Simulation summary

Calculations on GaScGe2O7 (C2) with SevenNet-l3i5 (machine-learned potential) yield a formation energy from the elements of -2.1 eV atom⁻¹.
With r2SCAN, we obtain for tetragonal intermetallic WIr<sub>5</sub>Al<sub>4</sub> (P4/mmm, tetragonal) a formation energy from the elements of -0.9 eV atom⁻¹.
Calculations on Li2GeSe3 (Cc) with PBEsol yield a formation energy from the elements of -0.8 eV atom⁻¹.
With SCAN+rVV10, we obtain for CdB2GeO6 (R-3) a formation energy from the elements of -2.2 eV atom⁻¹.